First-principles data

formula & symmetry & system & theory & remark & result \\
\hline
barium titanium selenide & P4mm & - & r2SCAN+D3(BJ) & - & DOS near E$_{F}$ (about ±0.2 eV) 0.144 states/eV per atom \\
Cu2Zn4GeSi & P-6m2 & on the lattice of Rh2Zn4GeSi & HSE06 hybrid DFT & - & DOS near E$_{F}$ (about ±0.2 eV) 0.258 states/eV per atom \\
Sc2AsTe & P63/mmc & - & rev-vdW-DF2 & - & DOS near E$_{F}$ (about ±0.2 eV) 0.552 states/eV per atom \\
Sc3C2 & R-3c & - & HSE06 hybrid DFT & - & DOS near E$_{F}$ (about ±0.2 eV) 0.535 states/eV per atom \\
HfTiMoPd & F-43m & fixed HfTiMoCu cell & r2SCAN meta-GGA & - & DOS near E$_{F}$ (about ±0.2 eV) 0.394 states/eV per atom; average Fermi velocity 4.081 10⁵ m/s; direction-averaged Drude plasma frequency 3.458 eV; bulk resistivity × MFP, directional mean 18.58 10⁻¹⁶ Ω m² \\
AuPd & Pmmn & fixed AuCu cell & AM05 & doubtful: it relaxed to a cell whose proportions differ from the given one's by over 8% & DOS near E$_{F}$ (about ±0.2 eV) 0.748 states/eV per atom; average Fermi velocity 4.258 10⁵ m/s \\
Hf3Zn2Ga & P4/mmm & - & HSE06 hybrid DFT & - & DOS near E$_{F}$ (about ±0.2 eV) 0.459 states/eV per atom \\
β-magnesium silver antimonide & P4/nmm & - & SCAN+rVV10 & - & DOS near E$_{F}$ (about ±0.2 eV) 0.115 states/eV per atom \\
La$_{2}$Y$_{2}$Ge$_{2}$O & I4/mmm & fixed La$_{2}$Y$_{2}$Sn$_{2}$O cell & r2SCAN-L & doubtful: the average over energy may be far from the value at the Fermi level itself, and can even change the other way & DOS near E$_{F}$ (about ±0.2 eV) 1.094 states/eV per atom \\
Mg$_{2}$Sc$_{2}$Ni & I4/mmm & +2% biaxial strain parallel to (001) & OFR2 & - & DOS near E$_{F}$ (about ±0.2 eV) 0.528 states/eV per atom; strain energy 4.980 meV per atom; average in-plane normal stress (+ tensile, − compressive) 2.157 GPa \\
CaPd$_{2}$Al & Pmmn & - & HSE12s+SOC & doubtful & DOS near E$_{F}$ (about ±0.2 eV) 0.347 states/eV per atom \\
Cu2Ag5 & C2/m & - & DFT (PBEsol) & - & DOS near E$_{F}$ (about ±0.2 eV) 0.279 states/eV per atom; polycrystalline shear modulus in the Voigt-Reuss-Hill approximation 32.77 GPa; isotropic Young's modulus in the Voigt–Reuss–Hill (VRH) scheme 90.64 GPa; Poisson's ratio (Hill) 0.383; speed of sound (longitudinal, polycrystalline) 4.078 km s⁻¹; transverse acoustic velocity v$_{T}$ in polycrystalline form 1.776 km s⁻¹ \\